[r2SCAN on r2SCAN+rVV10 geometries] 2H-MoTe2:Sb (P63/mmc, [Sb] = 2.6×10²⁰ cm⁻³, 1% of Te sites), bulk layered crystal, periodic array of neutral dopants, at the undoped r2SCAN+rVV10 lattice, no spin-orbit coupling (remark: the same calculation in HSE06 missed its lab check): computed ΔEg on doping (host-like band edges) = -0.024 eV
[rev-vdW-DF2] Ru(C2H5)Cp(CO)2 adsorbed on Ru(10-15) precovered with 8.9 CO per nm², 1.69 nm² cell (remark: this method missed its lab check on clean surfaces; it binds differently on the clean surface): adsorption energy penalty vs. the clean surface (positive = weaker binding) = 1.14 eV
[harmonic transition-state theory on RPBE//rev-vdW-DF2] the reaction Rh(acac)(cod)* → Rh(acac)* + cod* on Rh(111) precovered with 5.1 H per nm², 1.57 nm² cell, acac: acetylacetonate, cod: 1,5-cyclooctadiene (remark: only an estimate, as no saddle converged; may be too fast, as any rise to the separated fragments isn't counted; the reactant is unbound in this method, so this means little): log₁₀ of the forward rate constant kf (s⁻¹) at 200 °C = -1.3, log₁₀ of the forward rate constant kf (s⁻¹) at 300 °C = 1.7, log₁₀ of the forward rate constant kf (s⁻¹) at 400 °C = 3.8
[DFT-r2SCAN] platinum silicide in Pnma, #62, MnP-type structure, axes b < a < c, in shear on (101) along [010], other stresses relaxed (remark: in r2SCAN the structure is unstable, or nearly so, even before it's strained): energy increase ΔE relative to the unsheared crystal at 15.4% shear strain = 59.3 meV per atom, energy increase ΔE relative to the unsheared crystal at 17.5% shear strain = 71.9 meV per atom, energy increase ΔE relative to the unsheared crystal at 21% shear strain = 86.3 meV per atom
[rev-vdW-DF2] single Si adatom on clean InP(110) (remark: the same calculation in r2SCAN+rVV10 missed its lab check on barriers; a lower route may have been missed; the adatom is metastable, as it's lower once it enters or rearranges the surface): lowest hopping diffusion barrier = 0.445 eV, hopping diffusion barrier E_hop along the next-easiest direction after the easiest = 0.628 eV
[LAK on r2SCAN geometries] amorphous Ga2O3, Ga atom (bonded to 4 O at 1.79 to 1.87 Å), defect-free, quenched sample 7 (remark: such values missed their lab check; a learned potential made the glass): gallium-71 quadrupolar coupling C_Q = -19.2 MHz
[rev-vdW-DF2] hydroxyl-terminated hexagonal La2O3(0001) with a surface OH density of 10.0 nm⁻², band of the O-H stretch of hydrogen-bonded OH bonded to two La and Mo (one mode per cell) at the reacting site after the step O-H* + MoO2Cl2 → O-MoO2Cl* + HCl, 1.2 nm² cell (remark: such values missed their lab check in r2SCAN+rVV10; one of several forms of this termination; the product may have lower forms): harmonic normal-mode frequency = 3428 1/cm
[transition-state theory with Eckart tunneling on ωB97M-V//ωB97X-D3(BJ)] BCl(OH)2 + H2O → B(OH)3 + HCl (gas-phase protonolysis) (remark: this method missed its lab check on rates): base-10 logarithm of the high-pressure-limit probability of reaction per collision at 100 °C = -10.9, base-10 logarithm of the high-pressure-limit probability of reaction per collision at 200 °C = -9.5, base-10 logarithm of the high-pressure-limit probability of reaction per collision at 300 °C = -8.5, base-10 logarithm of the high-pressure-limit probability of reaction per collision at 400 °C = -7.8
[rev-vdW-DF2] SiHCl2 adsorbed on Si-terminated C54-TiSi2(111) precovered with 10.3 CH3 per nm², 1.36 nm² cell (remark: the surface itself rearranges; includes a transfer of charge that depends on the cell, and is probably overstated; the layer has a lower arrangement that the search missed; may include a further rebuilding of the surface): r(Cl–Si) within the adsorbate = 2.15 Å, r(Si–H) within the adsorbate = 1.52 Å
[r2SCAN+rVV10] a free-standing (0001) film of 7 cation layers cut from wurtzite (P63mc) GaN, 2×2 cell, with 3 × (OH⁻ added on the positive face and H⁺ added on the negative face), doped with 1 Sc for Ga per 35 Å² cell, dopants in the outermost cation layer at the polarization's positive face (remark: this method missed its lab check): energy of segregation from the centre of the film (negative if favourable) = -2.022 eV per Sc
[r2SCAN+rVV10] a-La2Si2O7, reaction La-O + NH3 → La-NH2 + H-O of one molecule with one La-O bond, at one 2.36 Å bond picked for a low transition state, with the attacked La bonded to 7 O, and the leaving O to 3 La at angles of 109° and 110° to the bond, in the product (remark: a learned potential made the glass; other bonds change too; the attacked bond doesn't fully break): Bader effective charge of the La being attacked = 2.20 e, leaving O Bader charge = -1.35 e, atoms-in-molecules (AIM) net charge of the molecule's nitrogen = -1.42 e, Bader charge q(H) of the transferred atom = 0.60 e
[LC-ωPBE-D3(BJ)/SMD//B3LYP-D4] the aqueous cleavage of the Si-N bond of SiH(OH)2-NHSiH3 (a cluster model of silicon nitride) by HF2⁻ with NH4⁺, 3 further explicit waters, etchant at 1 mol/L, its parts already together, associative path (remark: this method missed its lab check; the change with temperature is unreliable; ωB97M-V's Si-N barriers are far below those from measured etch rates): log10 of the pseudo-first-order Eyring rate constant per bond in s⁻¹ at 80 °C and 1 mol/L preassociated etchant = 4.2
[r2SCAN on r2SCAN+rVV10 geometries] distorted cubic TaN(100) without adsorbates, S atom (bonded to H and C, and to Ta of the surface) of intact adsorbed MeSH, coverage 0.65 per nm² (remark: the thin slab distorts; the surface is metastable, as it has a lower form): Bader charge on S in the ground state = -0.05 e, Bader charge of S with the core hole (hole charge included) = -0.21 e, adsorbate Bader electron gain in the core-hole state (overstates charge transfer) = 0.88
[r2SCAN+rVV10] a-Zr2Al2O7, reaction Al-O + HCl → Al-Cl + H-O of one molecule with one Al-O bond, at one 1.81 Å bond picked as typical, with the attacked Al bonded to 5 O, and the leaving O to 1 Al and 2 Zr at angles of 101° and 125° to the bond, before the molecule comes (remark: a learned potential made the glass): Bader effective charge of the Al being attacked = 2.51 e, leaving O Bader charge = -1.40 e
[DFT-r2SCAN] amorphous mixed oxide of indium, gallium and zinc in the atomic proportions 3:2:1, O atom (bonded to 2 In and 1 Zn; to 3 In and 1 Zn without the defect; 2.79 Å from the defect) at an O vacancy (charge +2; the missing O was bonded to 2 In and 1 Ga; nearest metals Ga at 2.3 Å, In at 2.5 Å, In at 2.6 Å, Zn at 2.9 Å and In at 3.1 Å) (remark: not checked against measurements; a learned potential made the glass; without the cell's charged background, about 0.2 eV higher per unit of positive charge; with the core hole its sign may differ): initial-state O 1s binding energy relative to the average for oxygen in the defect-free film = 0.33 eV, O 1s binding energy shift without final-state effects, relative to the same atom in the absence of the defect = -0.06 eV
[rev-vdW-DF2//r2SCAN+rVV10] Si(100) slab with N surface coverage of 10.2 atoms per square nanometre, built from the bare p(2×2) surface with buckled dimers, reaction N(g) → N(surface), 1.18 nm² cell (remark: r2SCAN+rVV10 missed its lab check on metals; a rebuilt layer, which a real surface needn't reach): mean energy of reaction for building up this coverage from zero = -6.54 eV